Simulation summary

When an O atom (bonded to 3 In and 1 Ga; to 3 In without the defect; 2.71 Å from the defect) at interstitial H (charge +1; as a hydroxyl; nearest metals Zn at 2.3 Å, Ga at 2.5 Å, Ga at 2.6 Å, In at 2.6 Å and In at 2.9 Å) in amorphous In-Ga-Zn oxide (In:Ga:Zn = 2:1:3) is calculated with DFT-r2SCAN (remark: such values missed their lab check; a learned potential made the glass), the ¹⁷O NMR quadrupolar coupling parameter C_Q is 1.62 MHz and the quadrupole asymmetry parameter η is 0.67.

We ran DD-r²SCAN on a pair made of an O vacancy and a substitutional C impurity at the Si site in α-quartz silica (net magnetization 0 μB (q = 0), 1 μB (q = -1), metastable geometry for q = 0) (remark: it has rearranged away from the named sites) and found that its ΔQ (0/-1) is 2.89 amu^½ Å and its ΔR_max between charge states 0 and -1 is 0.29 angstrom.

When inward diffusion of O at the W(100) surface (1.2 O atoms/nm², from its most stable site up to 2.15 Å deep to that 2.15 to 4.3 Å deep) is calculated with rev-vdW-DF2 + harmonic transition-state theory (remark: this method missed its lab check), the base-10 logarithm of the rate constant in s⁻¹ at 200 °C is 5.9, the base-10 logarithm of the rate constant in s⁻¹ at 300 °C is 7.1 and the base-10 logarithm of the rate constant in s⁻¹ at 400 °C is 7.9.

When an ordered monolayer of the carboxylic acid C19H38O2 (R-COOH → RCOO* + H*, R = octadecyl, H* on a surface anion) on bare wurtzite ZnO(10-10) (4.47 molecules per nm², 3 per cell) is calculated with rev-vdW-DF2 (remark: this kind of calculation missed its lab check; such tilts were far too large), the average cant angle of the tails, measured from the surface normal is 37.7 degrees.

When one impact of a neutral 25 eV Ar atom on β-Si₃N₄(0001) with 6.0 NH₂ and 6.0 NH per nm² after 4.0 NH₂ per nm² were exchanged for Cl (along the surface normal, aiming point 0.1 Å from the uppermost Si atom, trajectory missing H 0.8 Å above the top by 0.53 Å and N at the top by 0.93 Å, 0 K slab, depth d > 0 below the host's highest atom, d < 0 above it) is calculated with r²SCAN molecular dynamics (remark: the total energy wasn't well conserved; one trajectory, not a mean), the kinetic energy of the impinging particle at a simulation time of 35 fs is 9.08 eV, the kinetic energy of the impinging particle at a simulation time of 46.2 fs is 3.48 eV, the kinetic energy of the impinging particle at a simulation time of 92.8 fs is 2.81 eV, the kinetic energy of the impinging particle at a simulation time of 107.6 fs is 4.14 eV, the kinetic energy of the impinging particle at a simulation time of 120.8 fs is 4.61 eV and the kinetic energy of the impinging particle at a simulation time of 146.6 fs is 4.75 eV.

When the intermediate in the aqueous cleavage of the Ti-N bond of Ti(OOH)(OH)2-NHTi(OH)3 (a cluster model of titanium nitride in peroxide) by HF2⁻ (3 further explicit waters, etchant at 1 mol/L, a path on which the metal first binds the new group; at this point: with the bond whole and a new group other than water on the metal) is calculated with B3LYP-D4/C-PCM, the Ti–N(leaving group) distance is 2.082 angstrom, the new-bond length d(Ti–F) is 1.834 angstrom and the ∠(new ligand–central atom–leaving group) is 87 degrees.

We ran rev-vdW-DF2 on SiH₃SiHSiH₃ on Si-terminated NbSi₂(10-12) with 7.8 preadsorbed CH₃O per nm² (cell cross-section 1.53 nm^2) (remark: the surface itself rearranges; the layer rearranges into a higher form than its reference, and a lower one may exist) and found that its minimum Si-Si bond length between adsorbate and surface is 2.55 angstrom, its minimum adsorbate–surface Si–Nb distance is 2.68 angstrom, its minimum adsorbate–surface H–Nb distance is 1.90 angstrom, its maximum Si-H bond length within the adsorbate is 1.70 angstrom and its max. Si-Si bond length (adsorbate) is 2.48 angstrom.

We ran DD-PBE0 on HSE06 geometries on Hf on Al's site next to Hf on Al's site in wurtzite AlN (space group P63mc) (charge +1, spin 1/2, about Cs symmetry, nucleus: Al with 4 N at 1.86 to 1.90 Å, 3.15 Å from the atom with the most spin, mean of 2 alike) and found that its ²⁷Al nuclear quadrupole coupling constant (NQCC) is -3.65 MHz and its Voronoi atomic spin population ρ is 0.005 electrons.

We ran PBEsol on r²SCAN geometries on vacancy-assisted Fe migration in vanadium nitride (space group P-6m2, no. 187) (at a N lattice site with a paired N vacancy, rich limits bounded by the pure elements or by spontaneously forming vacancies, no competing compounds included) (remark: the same calculation in r2SCAN missed its lab check; an upper bound; diffusion in real samples may be far faster) and found that its diffusion activation energy at the equilibrium vacancy concentration under V-rich conditions is 3.02 eV and its diffusion activation energy at the equilibrium vacancy concentration under N-rich conditions is 5.77 eV.

When F⁻-induced Si–N bond scission in the SiCN model cluster SiF₃-N(CH₃)₂ in water (plus 3 explicit H2O, etchant conc. 1 M, proceeding associatively) is calculated with ωB97M-V/SMD//B3LYP-D4 (remark: this method missed its lab check; in ωB97M-V/SMD it lies below a neighboring minimum, so is no barrier from that side), the free energy of the Si–F bond-forming transition state TS1 relative to the isolated reactants at 25 °C is 35.7 kJ mol⁻¹, the Gibbs free energy change ΔG on going from the separated reactants to the second TS (Si–O bond formation) at 25 °C is 7.3 kJ mol⁻¹ and the G(TS3, 3 H transfers) − ΣG(isolated reactants) at 25 °C is 10.5 kJ mol⁻¹.

We ran DFT-r2SCAN on aluminum arsenide (space group F-43m, no. 216) ([111] compression with full transverse and shear relaxation) and found that its min. phonon freq. (12% compressive strain, small-supercell q-points, excl. Γ acoustic modes, imaginary if < 0) is 2.55 THz and its min. phonon freq. (18% compressive strain, small-supercell q-points, excl. Γ acoustic modes, imaginary if < 0) is 2.10 THz.

We ran binary-encounter-Bethe (BEB) theory on G0W0 levels//ωB97X-D3(BJ) on gaseous CoCl2(NHMe2) (name: dichloro(dimethylamine)cobalt) (remark: not checked against measurements) and found that its electron-impact TICS at 10 eV is 0.00652 Å², its electron-impact TICS at 12 eV is 0.601 Å², its electron-impact TICS at 15 eV is 2.53 Å², its electron-impact TICS at 20 eV is 6.22 Å², its electron-impact TICS at 30 eV is 11.8 Å² and its electron-impact TICS at 50 eV is 16.7 Å².

When a Zn atom (bonded to 4 O; 3.48 Å from the defect) at an O vacancy holding one H (charge -1; as H on metal; the missing O was bonded to 1 Ga and 2 Zn; nearest metals Zn at 1.6 Å, Ga at 1.7 Å, Zn at 2.1 Å, Zn at 3.2 Å and Ga at 3.3 Å) in a-InGaZnO (In:Ga:Zn = 1:1:2) is calculated with LAK on r²SCAN geometries (remark: such values missed their lab check; a learned potential made the glass; it may ionize in a larger cell; metals trap two of the electrons, and in HSE06 such forms are almost never as stable as charge +1), the electric quadrupole interaction constant C_Q(⁶⁷Zn) is 14.1 MHz.

We ran rev-vdW-DF2 on the reaction AlH3(N(CH3)3)* → AlH3* + N(CH3)3* on Al-terminated θ-CuAl2(001) precovered with 6.2 I per nm² (cell cross-section 1.46 nm^2) (remark: this method missed its lab check on clean surfaces' barriers; the layer rearranges into a higher form than its reference, and a lower one may exist; the surface itself rearranges; no saddle, and the path may rise further) and found that its Ea along the proposed path (from the adsorbed reactant) is 0.93 eV.

When the reaction H2S → SH* + H* (dissociative adsorption) on bare InAs(110) (1.57 nm² cell) is calculated with transition-state theory on ωB97M-V//r²SCAN+rVV10 (remark: r2SCAN+rVV10 missed its lab check on barriers), the log rate (base 10, s⁻¹ per free site) with the gas at 1 Torr as the initial state, at 100 °C is -1.6, the log rate (base 10, s⁻¹ per free site) with the gas at 1 Torr as the initial state, at 200 °C is -0.9, the log rate (base 10, s⁻¹ per free site) with the gas at 1 Torr as the initial state, at 300 °C is -0.4, the log rate (base 10, s⁻¹ per free site) with the gas at 1 Torr as the initial state, at 400 °C is 0.0, the log10 of the surface reaction rate constant in s⁻¹, starting from the adsorbed state, at 100 °C is -0.1 and the log10 of the surface reaction rate constant in s⁻¹, starting from the adsorbed state, at 200 °C is 2.5.

We ran HSE06 on r²SCAN+rVV10 geometries on a substrate-free HfO₂ film with a thickness of 6 cation layers, cut parallel to the (010) plane of the polar Pca21 crystal (polarization along c, NH substituted for O on both surfaces, 1 per surface per 26 Å² cell) (remark: not checked against measurements; the bare film is only metastable) and found that its reaction energy relative to the bare film per O replaced by NH, with NH₃ consumed and H₂O released (negative if favorable) is 1.014 eV.